Al4 Cu2 Ti1 (R3m), (11-20) surface plane, film thickness 5.6 Å by SG4 (remark: doubtful: it includes the strain energy of another functional's geometry) -> surface formation energy 1.4 J m⁻²
Bi1 Br1 Ca1 S2 (C2/m), (110) surface plane, film thickness 7.7 Å by LDA (remark: doubtful: it includes the strain energy of another functional's geometry) -> surface formation energy 0.5 J m⁻²
Co1 Ge2 Hf3 (Pnma), (100) surface plane, film thickness 5.3 Å by r2SCAN -> surface formation energy 1.9 J m⁻²
Ag2 Ba1 Se2 Si1 Te2 (Fmm2), (110) surface plane, film thickness 7.3 Å by HSE06 -> surface formation energy 0.2 J m⁻²